[DFT-PBEsol] TiNi4Au (space group #216), neutral gold vacancy (V(Au)), 24-atom cell, from the pure elements: energy of formation = 2.74 eV
[DFT (LDA)] AgHg2AlS4 (space group #121) (remark: doubtful): orientationally averaged effective hole mass (harmonic average) = 1.042 m_e
[DFT-r2SCAN] La4CoSb2 (space group #65): density of states within about 0.4 eV of the Fermi energy = 0.628 states/eV per atom, highest Gamma-point phonon wavenumber of the calculated cell = 143.4 cm⁻¹
[BEEF-vdW] Zn2NI(100) surface (space group #62), 9.5 Å film: electron affinity χ = 4.78 eV
[MS1] Ta3VFe4P4 (space group #6) (remark: doubtful: it includes the strain energy of another functional's geometry): enthalpy of mixing ΔH_mix from the Pnma end members VFeP and TaFeP = 4.071 meV/atom
[EAM (force field)] Ni3Cu2Al3 (space group P-1): modulus of rigidity (Hill average) = 21.21 GPa, modulus of elasticity (Hill average) = 57.84 GPa, VRH Poisson's ratio = 0.363, longitudinal wave velocity of the polycrystalline aggregate = 4.073 km s⁻¹, aggregate shear-wave velocity VS = 1.888 km s⁻¹, θD from elastic constants = 266.6 K
[DFT-r2SCAN] Zr2TiZn3(101) surface (space group #123), 9.2 Å film: work function = 3.82 eV
[r2SCAN+SOC] LaBi2O4I (space group #123), neutral xenon at an interstitial site (Xe(i)), 32-atom cell, from the pure elements (remark: doubtful: it includes the strain energy of another functional's geometry): energy of formation = 6.44 eV